Simulation summary

corundum (aluminium oxide), Y–Y defect pair (Y_{Al}–Y_{Al}), charge -1, spin 1/2, about C1 symmetry, nucleus: Y with 7 O at 2.09 to 3.02 Å, part of the defect, 3.25 Å from the atom with the most spin
functional: r²SCAN on HSE06 geometries
remark: hardly checked against measurements for such a metal; the orbital term is left out, and may be large; the isotropic part lacks core polarization
isotropic ⁸⁹Y hyperfine coupling a: -21.4 MHz
axial ⁸⁹Y hyperfine coupling b (A∥ = a + 2b): -3.01 MHz

cubic Y2O3 [Ia-3], N on O's site next to a vacancy of Y, charge +1, spin 1/2, on the Y site with 6 O at a mean 2.28 Å, about C1 symmetry, nucleus: Y with 6 O at 2.21 to 2.43 Å and 1 N at 2.87 Å, 2.87 Å from the atom with the most spin
functional: PBEsol on HSE06 geometries
remark: the isotropic part lacks core polarization
isotropic ⁸⁹Y hyperfine coupling a: 2.60 MHz
axial ⁸⁹Y hyperfine coupling b (A∥ = a + 2b): -0.46 MHz

alpha-quartz germanium oxide, Y at the Ge position, charge 0, spin 1/2, about C1 symmetry, nucleus: Y with 6 O at 2.04 to 3.05 Å, part of the defect, 2.48 Å from the atom with the most spin
functional: DFT-HSE06
remark: a lower, rearranged state exists; the isotropic part lacks core polarization
isotropic ⁸⁹Y hyperfine coupling a: 4.85 MHz
axial ⁸⁹Y hyperfine coupling b (A∥ = a + 2b): 0.06 MHz

monoclinic hafnium dioxide, La–Y defect pair (La_{Hf}–Y_{Hf}), charge -1, spin 1/2, about C1 symmetry, nucleus: Y with 7 O at 2.15 to 2.46 Å, part of the defect, 2.17 Å from the atom with the most spin
functional: r²SCAN on HSE06 geometries
remark: this charge is never the stable one; the isotropic part lacks core polarization
isotropic ⁸⁹Y hyperfine coupling a: 6.45 MHz
axial ⁸⁹Y hyperfine coupling b (A∥ = a + 2b): -0.57 MHz